Calculations on TlSe-type InKS$_{2}$ with r²SCAN yield a gap slope with pressure of 44.3 meV/GPa, a calculated gap slope with log volume of -1.17 eV, a calculated least direct gap slope with log volume of -1.22 eV and a hydrostatic bulk modulus of 26.3 GPa.
Calculations on Bi$_{4}$CaMg$_{5}$ in P$\bar{3}$m1, #164 with r²SCAN+rVV10 yield a gap slope with pressure of 12.3 meV/GPa, a calculated gap slope with log volume of -0.51 eV, a calculated least direct gap slope with log volume of -3.94 eV and a hydrostatic bulk modulus of 41.1 GPa.
Calculations on BaFeH$_{8}$Mg$_{2}$ in P$\bar{3}$m1, #164 with r²SCAN yield a gap slope with pressure of 17.5 meV/GPa, a calculated gap slope with log volume of -0.97 eV, a calculated least direct gap slope with log volume of -1.34 eV and a hydrostatic bulk modulus of 55.2 GPa.
With r²SCAN+U, we obtain for MoO$_{6}$Sr$_{2}$Y in C2/m, #12 a gap slope with pressure of -7.1 meV/GPa, a calculated gap slope with log volume of 1.04 eV, a calculated least direct gap slope with log volume of 0.78 eV, a log moment slope with log volume of 0.33 and a hydrostatic bulk modulus of 146 GPa.